Calculated properties

At the DFT-r2SCAN level, the (100) surface plane of RbCuFCl2 [I4/mcm, tetragonal] (3.6 Å thick) shows an average nearest-neighbour interatomic distance of 2.291 Å, a slab thickness between the outermost nuclei of 2.848 Å and a shortest interatomic distance of 1.950 Å.
At the optB88-vdW level, Ge at the P position (site 1 of 4) in In6GaP4As3 [P1, triclinic] (1-in-8 replacement) shows a calculated energy gap between occupied and unoccupied states of 0.000 eV.
At the DFT-HSE06 level, neutral antisite Co on the Ag sublattice in NbCo4Ag [F-43m, cubic] (24-atom supercell) (remark: doubtful: the cells may be in different spin or electronic states, so their differences needn't come from the stated change) shows an electronic DOS in a window of about ±0.4 eV centered on the Fermi energy of 0.404 states/eV per atom and a spin polarisation of the electronic states near the Fermi level of -19.75 %.
At the DFT-HSE06 level, a neutral Mg vacancy in MgCdZn2O4 [I-42m] (32-atom cell, from the pure elements) (remark: doubtful: it includes the strain energy of another functional's geometry) shows a formation energy of 9.2 eV.
According to HISS, a two-dimensional structure of Bi2Sb2Ga2Te9 [C2/m, monoclinic] (2-layer) (remark: doubtful: this k-mesh is coarse for a metal) has an ionization potential (IP) of 5.2 eV.
At the DFT-PBEsol level, the (10-10) surface plane of Hf2Si (dihafnium silicide) [P-62m, hexagonal] (6.3 Å thick) shows a specific surface energy of 2.4 J/m2.
At the OFR2 level, Sn at the Ge position in Ti2Ge [I4/mmm, tetragonal] (1-in-10 replacement) shows an electronic DOS in a window of about ±0.4 eV centered on the Fermi energy of 0.995 states/eV per atom.
At the DFT-r2SCAN level, the (110) surface plane of ScZrZn2 [P4/mmm, tetragonal] (6.9 Å thick) shows an average nearest-neighbour interatomic distance of 2.824 Å, a slab thickness between the outermost nuclei of 4.963 Å and a shortest interatomic distance of 2.775 Å.